Simulation summary

PBEsol ΔSCF on r²SCAN+rVV10 geometries predicts that an N atom (in a molecule with no bond to the surface; bonded to H and 2 Si; accepting an H bond from O, donating an H bond to O) of intact adsorbed SiMe3(NHSiMe3) on amorphous HfO2 with 6.7 OH per nm² (coverage 0.84 per nm²) (remark: not checked against measurements; one small patch, and a learned potential made the glass) has a core-level N 1s binding-energy shift (relative to N bonded to H and 2 Si in gaseous SiMe3(NHSiMe3)) of -0.57 eV.
r²SCAN predicts that the Hf_La–F_O center in hexagonal La2O3 (charge +2, on the O site with 6 La at 2.73 Å, atom: O with 1 Hf at 2.20 Å, 4 La at 2.60 to 2.80 Å and 2 O at 2.72 to 2.80 Å, 2.2 Å from the defect) has a Bader charge of O (ground state) of -1.41 e and a change in the Bader charge of O (from the perfect crystal) of 0.03 e.
r²SCAN+rVV10 with PBEsol's Born charges and ε∞ predicts that BaZrO3 (perovskite, 8 f.u.) with 1 Sc-for-Zr and 1 Ta-for-Zr substitutions (lowest arrangement found, stress-free, space group P4/mmm, pseudocubic axes a ≤ b ≤ c, single domain at 0 K and fixed strain) (remark: not checked against measurements; its symmetry isn't settled) has a permittivity between fields of ±1 MV/cm (along b) of 53.0, a polarization induced by 1 MV/cm (along b) of 4.61 μC/cm² and an energy density stored at 1 MV/cm (along b) of 2.27 J/cm³.
r²SCAN-D4/SMD//B3LYP-D4 gives the aqueous cleavage of the Si-C bond of Si(OH)3-CH3 (a cluster model of a low-k organosilicate) by HF2⁻ (2 further explicit waters, etchant at 1 mol/L, associative path) (remark: this method missed its lab check) a Gibbs energy of the reactant complex relative to the separated reactants (25 °C) of -0.3 kJ/mol, a Gibbs energy of the first transition state relative to the separated reactants (Si-F forms, 25 °C) of 54.4 kJ/mol, a Gibbs energy of the intermediate relative to the separated reactants (adduct, 25 °C) of 39.2 kJ/mol, a Gibbs energy of the second transition state relative to the separated reactants (Si-C breaks and H transfer, 25 °C) of 138.1 kJ/mol and a Gibbs energy of the product complex relative to the separated reactants (25 °C) of -98.6 kJ/mol.
r²SCAN ΔSCF on r²SCAN+rVV10 geometries predicts that a surface Al atom (bonded to 3 N; 2.1 Å below the adsorbate-free surface's top heavy atom) beside reacted InMe3 (split into C2H6In (on Al and F) and CH3 (on Al)) on AlN(0001) with 3/4 ML of F (1 ML = one per top-layer Al atom) (coverage 1.00 per nm²) (remark: its lab check passed, but had no case like this; the slab has an unscreened polarization field; other products may be lower) has a final-state (screening) part of the Al 2p3/2 shift (relative to the substrate's own line) of 0.18 eV.
r²SCAN-D4/SMD//B3LYP-D4 gives the splitting of the germanium model compound Ge(OH)F2-GeH3 at the Ge-Ge bond by the OH⁻ anion in water (3 further explicit waters, etchant at 1 mol/L, associative path) (remark: this method missed its lab check) a Gibbs energy of the product complex relative to the separated reactants (25 °C) of -62.4 kJ/mol.
r²SCAN ΔSCF predicts that an O atom (neighbours Zn at 1.91 Å (which has 3 O), Ga at 2.00 Å (5 O), In at 2.20 Å (7 O), In at 2.55 Å (5 O); 2.71 Å from the defect) at an O vacancy with one H 2.5 Å away (charge -1; as H on metal; the missing O was bonded to 3 In; the metals nearest to the vacant site are In at 1.9 Å, In at 2.2 Å, In at 2.4 Å, In at 2.5 Å and Ga at 3.6 Å) in amorphous InGaZnO_x (In/Ga/Zn molar ratio 5/1/6) (remark: not checked against measurements; a learned potential made the glass; it may ionize in a larger cell; metals trap two of the electrons, and in HSE06 such forms are almost never as stable as charge +1; includes a lasting rearrangement of the glass; without the cell's charged background, about 0.2 eV higher per unit of positive charge) has a core-level O 1s binding-energy shift (relative to its element's mean in the defect-free film) of 0.07 eV.
HSE predicts that the Co_i defect in cubic Dy2O3 (Ia-3) has a distance from the Co atom to its nearest neighbour, O (charge +3) of 2.00 Å, a distance from the Co atom to its nearest neighbour, O (charge +2) of 1.93 Å, a distance from the Co atom to its nearest neighbour, O (charge +1) of 2.25 Å and a distance from the Co atom to its nearest neighbour, O (charge -1) of 1.83 Å.
r²SCAN+rVV10 predicts that an N atom (in C8H25N4Ti; bonded to 2 C and Ti; accepting an H bond from O; one of 3 alike) of reacted Ti(NMe2)4 (turned into C8H25N4Ti (with H from the slab, on O)) on hydroxylated anatase TiO2 (001) facet with 4.7 singly coordinated OH groups per nm² (coverage 0.78 per nm²) (remark: the real surface's full reconstruction is left out; other products may be lower) has a bond length N-C of 1.46 Å, a bond length N-Ti of 1.99 Å, a hydrogen-bond length from H to its acceptor (accepted from O) of 1.69 Å and a height above the adsorbate-free surface's top heavy atom of 2.1 Å.
LDA predicts that polar orthorhombic (Pca21) ZrO2 with Gd on 12.5% of the cation sites and compensating vacancies on 3.12% of the O sites ((001) film at +2% biaxial strain, one quasi-random Zr28Gd4O62 cell, single domain, axis 1 the long one and 3 along the polarization as counted from fluorite) (remark: not checked against measurements; a more distorted form of the stress-free polar phase is lower) has an elastic constant C44 of 69 GPa, an elastic constant C55 of 63 GPa and an elastic constant C66 of 88 GPa.
r²SCAN-D4//ωB97X-D3(BJ) predicts that the gas-phase dissociative electron attachment e⁻ + S(OEt)2 → S(OEt)⁻ + OEt (remark: not checked against measurements; a structure keeps a stray imaginary mode) has a thermochemical threshold energy at 0 K of 0.92 eV.
r²SCAN+rVV10 gives a Pca2_1-phase Hf0.5Zr0.5O2(001) slab between two ZrN(001) contacts held at the same potential (8 cation planes thick, ordered alloy, rock-salt ZrN strained to fit the film, abrupt single-domain model, polarization counted from cubic fluorite) (remark: not checked against measurements) an out-of-plane polarization in the film's middle as a share of the bulk's of 99 %.
ωB97M-V/SMD//B3LYP-D4 predicts that the second intermediate in the aqueous cleavage of the B-N bond of B(NH2)(OH)-NHB(NH2)2 (a cluster model of boron nitride) by water (helped by H3PO4) (3 further explicit waters, etchant at 1 mol/L, associative path; at this point: adduct) has a B-N Wiberg bond order (bond to the leaving group) of 0.80, an intrinsic atomic orbital charge on the central B of 0.83 e and an intrinsic atomic orbital charge on the leaving N of -0.84 e.
RPBE on r²SCAN geometries gives La migration by the vacancy mechanism in Nb2N (P-31m) (on Nb's site, paired with a vacancy of Nb, rich limits set by the pure elements or spontaneous vacancies, ignoring other compounds) (remark: the same calculation in r2SCAN missed its lab check; diffusion in real samples may be far faster) an activation energy of diffusion with equilibrium vacancies (Nb-rich) of 5.34 eV and an activation energy of diffusion with equilibrium vacancies (N-rich) of 4.13 eV.
transition-state theory on rev-vdW-DF2//r²SCAN+rVV10 predicts that the ligand transfer F* + CH3COCl → Cl* + CH3COF, which hands Cl to a top Zn atom (originally bonded to 4 F and 1 O) on fluorinated ZnO(10-10) in the wurtzite structure, 11.9×10¹⁴ F/cm² (1.34 nm² cell) (remark: r2SCAN+rVV10 missed its lab check on barriers; a higher saddle may lie on the way; the barrier may be largely the molecule's release from another site; the surface is metastable, as it has a lower form) has a log10 of the rate of crossing the barrier in s⁻¹ (from the gas at 1 Torr, per free site, 150 °C) of 2.5, a log10 of the rate of crossing the barrier in s⁻¹ (from the gas at 1 Torr, per free site, 250 °C) of 2.2 and a log10 of the rate of crossing the barrier in s⁻¹ (from the gas at 1 Torr, per free site, 350 °C) of 2.0.
r²SCAN+rVV10 predicts that the reaction N-Ta(NMe2)4* + NH3 + NH3 → N-Ta(NH2)(NMe2)3* + HNMe2 + NH3 (co-reactant's ligand exchange; following N-H* + Ta(NMe2)5 → N-Ta(NMe2)4* + HNMe2; the grafted Ta is bonded to one NH of the surface) on β-Si3N4(0001) terminated with 6.0 NH2 and 6.0 NH groups per nm² (1.50 nm² cell) (remark: this method missed its lab check on barriers) has an activation barrier (from the adsorbed state) of 0.87 eV, a transition-state energy (relative to the separated reactants) of 0.38 eV, a reverse barrier (from the adsorbed products) of 1.13 eV and an overall barrier (largest rise from any state to a later one, desorption included) of 0.87 eV.
LAK on r²SCAN geometries predicts that an O atom (bonded to 2 In and 2 Zn; 3.89 Å from the defect) at interstitial H (charge +1; as a hydroxyl; nearest metals Zn at 2.3 Å, Zn at 2.4 Å, Zn at 2.5 Å, Zn at 2.6 Å and Zn at 3.1 Å) in amorphous InZnO_x (In/Zn = 1/5) (remark: such values missed their lab check; a learned potential made the glass) has a quadrupole coupling C_Q of ¹⁷O of 2.18 MHz.
RPBE//rev-vdW-DF2 gives the reaction Ru(C2H5)Cp(CO)2* → RuCp(CO)2* + C2H5* on Ru(10-15) precovered with 11.8 H per nm² (1.69 nm² cell) (remark: the reactant is unbound in this method, so this means little) an activation barrier from the adsorbed reactant of 0.50 eV.
r²SCAN gives the Ta_i defect in zinc-blende GaAs (F-43m) (net spin 3 μB at charge +2 and 2 μB at charge +1) (remark: from an extrapolated curve; such barriers missed their lab check, and real ones can be far lower) a classical capture barrier from the configuration-coordinate curves (electron capture at charge +2) of 0.03 eV.
optB88-vdW//rev-vdW-DF2 predicts that the reaction AlH* → Al* + H* on Al-terminated D023-ZrAl3(110) (remark: the same calculation in rev-vdW-DF2 missed its lab check) has an activation barrier from the adsorbed reactant of 0.36 eV.
harmonic transition-state theory on RPBE//rev-vdW-DF2 gives the surface reaction SiBrI2* → SiBrI* + I* over ZrSi2(021), Si-terminated, axes c < a < b (remark: no saddle, as the path falls straight to the products) a log10 of the forward rate constant in s⁻¹ (200 °C) of 12.6, a log10 of the forward rate constant in s⁻¹ (300 °C) of 12.6, a log10 of the forward rate constant in s⁻¹ (400 °C) of 12.5 and a log10 of the backward rate constant in s⁻¹ (300 °C, per site at unit coverages) of 3.3.
rev-vdW-DF2 gives the Ni(CH2CHCH2)2* → Ni(CH2CHCH2)* + CH2CHCH2* step on a mixed Al/Ni-terminated NiAl(110) slab carrying 2.1 co-adsorbed CH3CH(CH2)CH3 per nm² (0.94 nm² cell) (remark: this method missed its lab check on clean surfaces' barriers) an activation barrier from the adsorbed reactant of 0.28 eV, an energy of the transition state relative to the gas-phase reactant of -0.64 eV and an energy of the transition state less that on the clean surface, both relative to the gas of 0.20 eV.
RPBE ΔSCF on r²SCAN+rVV10 geometries gives a Ti atom (in C6H18N3Ti; bonded to 3 N, and to 3 Ir of the surface) of the adsorbed product of the step Ti(NMe2)4 → Ti(NMe2)3* + NMe2* on bare Ir(111) (coverage 0.98 per nm²) (remark: its lab check passed, but had no case like this; its calibration, in a metal, may not carry over; the product may have lower forms; less sure for a transition metal in a compound) a core-level Ti 2p3/2 binding energy (from the Fermi level, calibrated to one measured line) of 454.75 eV.
r²SCAN ΔSCF predicts that a Ga atom (with a share of the trapped electrons; neighbours O at 1.89, 1.93 and 1.95 Å; nearest metal In at 2.71 Å; 1.59 Å from the defect) at an O vacancy (charge 0; the missing O was bonded to 1 In and 2 Ga; nearest metals Ga at 1.6 Å, In at 1.7 Å, Ga at 1.9 Å, Ga at 3.0 Å and Ga at 3.4 Å) in amorphous InGaO_x (In/Ga = 1/2) (remark: not checked against measurements; a learned potential made the glass) has a core-level Ga 2p binding-energy shift (relative to its element's mean in the defect-free film) of -0.38 eV.
rev-vdW-DF2//r²SCAN+rVV10 gives the etch step *InCl + HCl(g) → *InCl-Cl + H (on 1 As) (HCl splitting its H-Cl bond; once the site has reacted with 1 HCl) on bare In0.5Ga0.5As(110) slab (1.46 nm² cell) (remark: not checked against measurements; other bonds change too; the alloy is an ordered stand-in; the product isn't quite the equation's) a reaction energy (from the separated reactants to the product) of -0.94 eV.
HSE06-D3(BJ) on r²SCAN+rVV10 geometries predicts that a bilayer of ZrSSe (S-Zr-Se from the bottom) on SnS2 midway between AbC AcB and AbC BaC stacking (sites lettered from the bottom, anions in capitals, strained to a common lattice) (remark: not checked against measurements) has an electrostatic potential step (vacuum above minus below) of -36.9 mV.
PBEsol (partly with r²SCAN force constants) + T-matrix and Boltzmann transport gives As on O's site in bixbyite In2O3 (Ia-3) (charge +3, As relaxed off the site, like an interstitial beside a vacancy, no free-carrier scattering) (remark: the same calculation in r2SCAN missed its lab check on dopants that give free carriers; the defect's scattering is probably a little low) a threshold defect concentration (lowering the lattice thermal conductivity at 300 K by 10%) of 7.7e+18 cm⁻³ and a threshold defect concentration (lowering the lattice thermal conductivity at 300 K by 50%) of 1.3e+20 cm⁻³.
r²SCAN predicts that the Os_V defect in trigonal V2N (P-31m) (rich limits set by the pure elements or spontaneous vacancies, ignoring other compounds) (remark: not checked against measurements) has a solution energy (V-rich, Os from bulk Os) of 2.56 eV and a solution energy (N-rich, Os from bulk Os) of 0.92 eV.
ωB97M-V/SMD//B3LYP-D4 gives the second transition state in the aqueous cleavage of the Si-O bond of Si(OH)2-O in the ring Si(OH)2O(SiH2O)4 (a cluster model of SiO2) by two HF (3 further explicit waters, etchant at 1 mol/L, its parts already together, associative path; at this point: H transfer) a Si-O Wiberg bond order (bond to the leaving group) of 0.42, an intrinsic atomic orbital charge on the central Si of 1.92 e and an intrinsic atomic orbital charge on the leaving O of -0.89 e.
PBEsol ΔSCF on r²SCAN+rVV10 geometries predicts that a Cl atom (in Cl3Hf; bonded to Hf, and to 3 Ta of the surface; one of 2 alike) of the adsorbed product of the step HfCl4 → HfCl3* + Cl* on uncovered (110) face of tantalum (coverage 0.81 per nm²) (remark: not checked against measurements; the product may have lower forms) has a core-level Cl 2p3/2 binding-energy shift (relative to Cl bonded to Hf in gaseous HfCl4, after adding the adsorbate-free surface's work function) of -0.97 eV.
GGA-PBEsol predicts that a lone Cr adatom on the H-terminated 4H-SiC(0001) surface, one H per top-layer Si (remark: the same calculation in r2SCAN+rVV10 missed its lab check on barriers) has a hopping diffusion barrier in the easiest direction of 0.112 eV.
r²SCAN predicts that Au migration by the interstitial mechanism in MoP (P-6m2) has a Bader charge of Au (in the lowest state) of -0.74 e, a magnetic moment of Au (in the lowest state) of 0 μB, a relaxation volume (in the lowest state) of 24.8 Å³, a shortest Au-P distance (in the lowest state) of 2.34 Å and a shortest Au-Mo distance (in the lowest state) of 2.58 Å.